Q: What does WC give for AgYSe₂ [P3̄m1, no. 164]?
A: The electron band mass is 0.56 m₀.

Q: What does PBEsol give for SnCaN₂O₈ [C2/m, no. 12]?
A: The electron band mass is 0.63 m₀.

Task: estimate the TASK result for PbCaK₂Br₆ [R3, no. 146].
Answer: electron band mass 1.28 m₀

Task: estimate the r2SCAN+SOC result for Zn₂Li₂RbCsS₄ [C2, no. 5].
Answer: electron band mass 0.31 m₀

Q: What does SOGGA give for ScYNaKS₄ [P2/m, no. 10] (remark: doubtful)?
A: The electron band mass is 0.67 m₀.

Q: What does PBEsol+D3(BJ) give for Na₂Ca₂SbBi [P4mm, no. 99]?
A: The electron band mass is 0.42 m₀.

Q: What does MGGAC give for YLuLi₂Se₄ [P2/m, no. 10] (remark: doubtful)?
A: The electron band mass is 0.46 m₀.

Task: estimate the PBEsol result for Na₂KAs [Fm3̄m, no. 225].
Answer: electron band mass 0.07 m₀

Task: estimate the optB86b-vdW result for GaInBr₆ [C2, no. 5].
Answer: electron band mass 0.37 m₀

Q: What does PBEsol give for Al₂GaB₂As₅ [R3m, no. 160]?
A: The electron band mass is 0.11 m₀.

Q: What does rev-vdW-DF2 give for SnK₂SeTe [P2₁/m, no. 11]?
A: The electron band mass is 0.34 m₀.

Task: estimate the r²SCAN result for KSrBiBr6 [P312].
Answer: electron band mass 1.05 m₀

Task: estimate the rVV10 result for BiScSb₂Se₂Te₄ [Pm, no. 6].
Answer: electron band mass 0.25 m₀

Task: estimate the PBEsol result for Cd₂Na₄S₂TeSe [Cm, no. 8].
Answer: electron band mass 0.13 m₀

Q: What does PBEsol give for AlScYN₃ [P3m1, no. 156] (-1% uniaxial deformation along [0001]) (remark: doubtful: the gap is so narrow that the bands may be inverted)?
A: The electron band mass is 0.27 m₀.

Task: estimate the HSE06 result for Ta₂PbO₆ [C2/m, no. 12].
Answer: electron band mass 0.96 m₀

Task: estimate the mBEEF result for Hf₃Ge₃N₈ [R3̄m, no. 166].
Answer: electron band mass 0.53 m₀

Task: estimate the PBEsol result for Zn₂SiO₄ [P3̄m1, no. 164].
Answer: electron band mass 0.32 m₀

Q: What does r²SCAN give for AlInZnSe₃Te [P1, no. 1]?
A: The electron band mass is 0.18 m₀.

Task: estimate the PBEsol result for Na2Sc2SeTe3 [C2].
Answer: electron band mass 1.85 m₀

Task: estimate the PBEsol result for Cd2Si2PSb2As [C2] (remark: doubtful: the gap is so narrow that the bands may be inverted).
Answer: electron band mass 0.05 m₀

Task: estimate the HSE06 result for Ge₄S₂SeTe [C2/m, no. 12] (remark: doubtful).
Answer: electron band mass 0.13 m₀

Q: What does PBEsol give for Lu₃AcO₆ [Cm, no. 8] (remark: doubtful)?
A: The electron band mass is 0.52 m₀.

Q: What does r²SCAN give for Pb5S2Se2Te [R3m] (remark: doubtful)?
A: The electron band mass is 0.16 m₀.

Task: estimate the r²SCAN result for SnPb3S8 [R-3] (remark: doubtful).
Answer: electron band mass 0.70 m₀

Task: estimate the TM result for PbB₂GeO₆ [R3̄, no. 148].
Answer: electron band mass 0.56 m₀

Q: What does LDA give for SrCaS2 [R-3m]?
A: The electron band mass is 0.41 m₀.

Task: estimate the optB88-vdW result for SrAs₂Se₄ [P1, no. 1].
Answer: electron band mass 0.32 m₀

Task: estimate the PBEsol result for Al₅In₂As₄P₃ [R3m, no. 160].
Answer: electron band mass 0.34 m₀

Task: estimate the BEEF-vdW result for Ti₂PbO₅ [Pmmn, no. 59] (remark: doubtful).
Answer: electron band mass 1.66 m₀

Task: estimate the r2SCAN+D3(BJ) result for CdK₂GeS₄ [C2, no. 5].
Answer: electron band mass 0.37 m₀

Q: What does PBEsol give for Zn₂Be₂TeS₃ [Cm, no. 8] (remark: doubtful)?
A: The electron band mass is 0.26 m₀.